First-principles data

* TiCoCu (I4mm), (001)-plane biaxial strain: +2.4%, cell clamped out of plane: r2SCAN meta-GGA magnetic moment 0.2 Bohr magnetons per atom
* LaScOS$_{2}$ (P4/nmm): HSE06 hybrid DFT energy at which optical absorption first reaches 10 per micrometre 3.285 eV, power reflection coefficient at 589 nm 20.04 %, index of refraction at 589 nm 2.621, imaginary refractive index (589 nm) 0.018, index of refraction at 193 nm 2.144, imaginary refractive index (193 nm) 1.261
* VMoN$_{2}$ (Pmm2): PET-MAD-S 1.6 (machine-learned potential) formation energy -0.9 eV atom⁻¹
* CoCuP (F$\bar{4}$3m), constrained to the CoCuAs lattice: LDA+SOC N(E) within ~0.2 eV of E$_{F}$ 0.940 states/eV per atom, maximum site-projected spin moment 0.001 μ_B
* PtAgCuAl (Pmmm): EAM (force field) (remark: doubtful: it relaxed to a cell whose proportions differ from the given one's by over 8%) average volume per atom 15 Å3/atom
* InGa$_{3}$As$_{3}$Sb (P3m1): BEEF-vdW lowest optical-branch frequency at the BZ center (negative for an imaginary mode) 27.24 cm⁻¹
* Ti$_{3}$B$_{2}$O (C2/m): DFT-LDA N(E) within ~0.4 eV of E$_{F}$ 0.301 states/eV per atom
* Sc6Bi2SbSe3 (C2/m): r2SCAN meta-GGA unit cell dimension a 6.962 Å, b 12.06 Å, unit-cell parameter c 7.061 Å, ρ 6.208 g/cc, mean NN distance 2.809 Å, conventional unit cell angle β 109.2 deg
* TiIrRhGa (I$\bar{4}$m2): WC N(E) within ~0.2 eV of E$_{F}$ 0.271 states/eV per atom, average electron speed at the Fermi level 6.541 10⁵ m/s
* MnNiS$_{2}$O$_{8}$ (P$\bar{3}$m1): mTASK maximum site-projected spin moment 4.752 μ_B
* CaLa$_{2}$Ag$_{6}$ (P6/mmm): PET-OMat-S (machine-learned potential) formation energy -0.3 eV atom⁻¹
* NbPt2SSe5 (P3m1): DFT-LDA (remark: doubtful: it includes the strain energy of another functional's geometry) formation energy -0.5 eV atom⁻¹